{"compound": "CsY2TlS4", "space_group": "P-6m2", "method": "DFT (r2SCAN)", "volume [Å³/atom]": 27.6}
{"compound": "Mn13Co2", "space_group": "C2/m", "system": "5 GPa", "method": "DFT (PBEsol)", "remark": "doubtful", "volume [Å³/atom]": 10.2}
{"compound": "Heusler NbCo2Al", "system": "-1.5% strain applied along the [001] axis", "method": "DFT (r2SCAN)", "volume [Å³/atom]": 13.0}
{"compound": "LiAgAl2Sn2Se8", "space_group": "Imm2", "system": "+1% strain applied along the [001] axis", "method": "r²SCAN+rVV10", "volume [Å³/atom]": 23.4}